Computed values

revPBE predicts that the (100) surface of SiGeO4 [Cmmm] (9.2 Å film) (remark: doubtful: it includes the strain energy of another functional's geometry) has a surface energy per unit area of 1.1 J m⁻².